r²SCAN run on spinel ZnSc₂Se₄, (100) surface, a half layer of Zn termination above Sc₂Se₄, from the bulk band edges finished: ionization potential = 5.89 eV
r²SCAN run on AuCu3-type UIn₃, (111) surface, UIn₃ termination above UIn₃ finished: surface energy = 0.99 J/m²
r2SCAN with HSE06 band edges run on ordered Ge₀.₁₂₅Si₀.₈₇₅ (P4̄3m), V_Ge defect finished: zero phonon line (hole capture at charge -1) = 0.75 eV, relaxation energy (hole capture at charge -1) = 0.14 eV, mean phonon energy (hole capture at charge -1) = 31 meV, lower bound on the Huang Rhys factor (hole capture at charge -1) = 4.7, classical barrier to nonradiative capture (hole capture at charge -1) = 0.62 eV, emission peak if radiative (hole capture at charge -1) = 0.60 eV
r2SCAN+rVV10 run on C12H8FeN10 (C2/m), (001) surface, ending in H over N finished: surface energy = 0.14 J/m²
r2SCAN+rVV10 with HSE06 band edges run on MgCdTe2 (Pmn21), Li on Mg's site (remark: further charges may be stable) finished: unpaired electrons (charge 0) = 1, unpaired electrons (charge -1) = 0.00
r²SCAN run on chromium nitride CrN (P6̄m2), (0001) surface, a half layer of N termination above Cr finished: outer atoms move out from slab middle (N) = -0.24 Å
r2SCAN+rVV10 on a learned potential's paths run on sodium lithium cadmium bromide NaLiCdBr₄ (Imma), Li hopping between interstitial positions, ion charge: 1, path: the easiest that leads in all three directions finished: migration barrier in all three directions = 0.52 eV
r²SCAN run on Sr₂CuGe₂O₇ (P4̄2₁m), (110) surface, Sr termination above 2 O and, on the other side, GeO termination above 2 O finished: mean surface energy = 0.89 J/m², empty surface states below conduction bottom = 0.32 eV, mean tensile surface stress averaged over directions = -0.6 N/m
r2SCAN+rVV10 with HSE06 band edges run on Sr₄SbAsO (I4mm), V_O defect (remark: further charges may be stable) finished: transition level above valence band (+2/+1) = 0.03 eV, transition level below conduction band (+2/+1) = 1.71 eV, transition level above valence band (+1/0) = 1.48 eV, transition level below conduction band (+1/0) = 0.26 eV
DD-RSH-CAM run on strontium aluminum oxide Sr₂Al₂O₅ (Ima2), Oᵢ defect (remark: further charges may be stable) finished: transition level above valence band (-1/-2) = 2.35 eV, transition level below conduction band (-1/-2) = 3.96 eV
HSE run on rubidium cadmium chloride RbCdCl₃ (Pnma), Ag_Cd defect finished: transition level above valence band (+1/0) = 0.58 eV, transition level below conduction band (+1/0) = 4.53 eV, transition level above valence band (0/-1) = 1.93 eV, transition level below conduction band (0/-1) = 3.19 eV
r2SCAN+rVV10 run on Cd₂ZnSe₂S (Cmc2₁), self-trapped hole polaron (remark: no self-trapped carrier was found) finished: trapping energy = 0.00 eV